| Compound | Space group | System | Theory | Mean atomic volume [Å³ per atom] |
|---|---|---|---|---|
| VS3 | P-1 | spin-unpolarized | r2SCAN+rVV10 | 17.4 |